Computed values

[r2SCAN+rVV10] single Ir adatom at a densely packed step edge of V(110) (remark: this method missed its lab check on barriers; the program warned about an electronic state): hop barrier for an adatom attached at the step's foot, moving along the step = 0.534 eV
[RPBE] individual Mg adatom at the Pt(111) B-step with triangular microfacets (remark: the same calculation in r2SCAN+rVV10 missed its lab check on barriers; the program warned about an electronic state): hop barrier for an adatom attached at the step's foot, moving along the step = 0.210 eV, downhill hopping barrier across the step, from the upper edge = 0.427 eV, step-descent barrier by exchange, from the upper step edge = 0.673 eV, additional step-edge barrier for exchange descent, taken as descent saddle energy minus terrace saddle energy = 0.621 eV